* CaSmGa (space group P6$_{3}$/mmc), (11$\bar{2}$4)-oriented surface: r²SCAN (remark: on (11−24), N next to Ca and Sm, H to Sm, at a higher saddle than the lowest, with the bond at 1.32 Å) NH$_{3}$ dissociation TS energy (r2SCAN) -0.347 eV